Simulation summary

Task: estimate the rev-vdW-DF2 result for 1T-CrSe2 (+3% biaxial strain in the (0001) plane).
Answer: lattice strain Δd/d_0 of the (0001) planes -2.393 %

Task: estimate the DFT (PBEsol) result for trigonal Ga3Al3N3As2P (space group P31m) (-1.2% biaxial strain in the (0001) plane).
Answer: lattice strain Δd/d_0 of the (0001) planes 0.609 %

Q: What does r²SCAN+rVV10 give for Mn2P2S3Se3 (space group R3) (+1% biaxial strain in the (0001) plane)?
A: The lattice strain Δd/d_0 of the (0001) planes is -0.485 %.

Q: What does DFT (PBE) give for rhombohedral ordered Ga1.5Al0.5O3 (space group R3) (+4.5% biaxial strain in the (0001) plane)?
A: The lattice strain Δd/d_0 of the (0001) planes is -2.692 %.

Task: estimate the DFT (r2SCAN) result for trigonal Cd2HgZnS4 (cadmium mercury zinc sulfide) (space group P3m1) (+0.8% biaxial strain in the (0001) plane).
Answer: lattice strain Δd/d_0 of the (0001) planes -0.680 %

Task: estimate the DFT (PBE) result for rhombohedral Zn2SnGeO6 (space group R3) (+1.5% biaxial strain in the (0001) plane).
Answer: lattice strain Δd/d_0 of the (0001) planes -1.216 %

Q: What does PBE+D3(BJ) give for rhombohedral PtNiTe2 (platinum nickel telluride) (space group R3m) (+0.5% biaxial strain in the (0001) plane)?
A: The lattice strain Δd/d_0 of the (0001) planes is -0.676 %.

Task: estimate the DFT (PBEsol) result for rhombohedral YAlO3 (yttrium aluminum oxide) (space group R-3c) (+2.25% biaxial strain in the (0001) plane).
Answer: lattice strain Δd/d_0 of the (0001) planes -1.088 %

Task: estimate the DFT (PBEsol) result for rhombohedral Co7NiSi8 (cobalt nickel silicide) (space group R3) (-1.5% biaxial strain in the (0001) plane).
Answer: lattice strain Δd/d_0 of the (0001) planes 1.193 %

Task: estimate the DFT (PBE) result for hexagonal Ge3C (space group P6_3mc) (+1.5% biaxial strain in the (0001) plane).
Answer: lattice strain Δd/d_0 of the (0001) planes -0.554 %

Task: estimate the DFT (PBEsol) result for Al3PAs2 (space group P3m1) (+1.2% biaxial strain in the (0001) plane).
Answer: lattice strain Δd/d_0 of the (0001) planes -0.642 %